Computed values

At the DFT-HSE06 level, BiHgNaSr (#216) (-4.5% biaxial strain in the (001) plane) shows a mean electron effective mass of 0.23 electron masses.

At the optB86b-vdW+U+SOC level, Ba2CCl2N2 (#12) shows a mean electron effective mass of 0.48 electron masses.

According to MACE-MPA-0 (machine-learned potential), Co6Fe5Ga (#71) has a volume of 11.7 Å³ per atom.

According to DFT-PBEsol, BaInMn4O7 (#216) has a density of states within about 0.4 eV of the Fermi level of 0.322 states/eV per atom, a spin polarisation near the Fermi level of 86.06 % and a largest spin moment on one atom of 3.288 μB.

According to DFT-PBEsol, Au2InSn4 (#166) has an elastic constant C44 of 17.43 GPa, a Poisson's ratio (Hill average) of 0.406, a longitudinal speed of sound in a polycrystal of 3.024 km/s, a transverse speed of sound in a polycrystal of 1.203 km/s and an elastic Debye temperature of 138.4 K.

At the DFT-r2SCAN level, Co2Nb3NiSi3 (#156) shows a reflectance at 589 nm of 49.70 %, a refractive index at 589 nm of 4.829, an extinction coefficient at 589 nm of 2.103, a refractive index at 193 nm of 1.526 and an extinction coefficient at 193 nm of 2.590.

According to DFT-PBEsol, ZrSnSe2S2 (P-4) (at 1.5 GPa) has a mean electron effective mass of 0.58 electron masses.

According to DFT-PBEsol, RbKLiP (P21/m) has a volume of 29.3 Å³ per atom.

At the DFT-r2SCAN level, ScAuAl (P-62m) shows a density of 8.100 g/cm³, a mean distance to the nearest neighbour of 2.727 Å, a lattice constant a of 7.282 Å, a lattice constant c of 3.602 Å and a mean distance from the Al site to its 10 nearest neighbours of 2.932 Å.

At the MACE-MPA-0 (machine-learned potential) level, Ir4NiRh5 (#123) shows a volume of 14.0 Å³ per atom.

At the DFT-PBEsol level, Sc3Ni2Si4 (C2/m) shows a volume of 15.2 Å³ per atom.

According to DFT-PBEsol, AuInO2 (#166) (remark: without LO-TO splitting) has a highest zone-center phonon frequency of 626 cm⁻¹.